Simulation summary

Calculations on monoclinic NbO4Ti in Pc, monoclinic with PBE (remark: doubtful: it includes the strain energy of another functional's geometry) yield an enthalpy of formation of -2.70 eV per atom. With LAK, we obtain for rhombohedral Nb3Si2Ta3 in R32, rhombohedral (remark: doubtful: it includes the strain energy of another functional's geometry) an enthalpy of formation of -0.26 eV per atom. With MACE-MPA-0 (machine-learned potential), we obtain for cubic Ca2NaO6Os in Fm-3m, cubic an enthalpy of formation of -1.96 eV per atom. Calculations on LiCu3V2F12 in Cmmm with PBE+U yield an enthalpy of formation of -2.52 eV per atom. Calculations on tetragonal BaCaO6Sn2 in P4/mmm, tetragonal with PW91 (remark: doubtful: it includes the strain energy of another functional's geometry) yield an enthalpy of formation of -2.20 eV per atom. With revPBE, we obtain for Hf3TiO8 in P-43m an enthalpy of formation of -3.23 eV per atom. In experiments on O2Ti (phase not stated), the formation enthalpy is -944.7 kJ/mol (298 K). With PBEsol, we obtain for baddeleyite-type O2Ti an enthalpy of formation of -3.13 eV per atom. With SevenNet-0 (machine-learned potential), we obtain for cubic PbHfO3 in Pm-3m an enthalpy of formation of -2.58 eV per atom.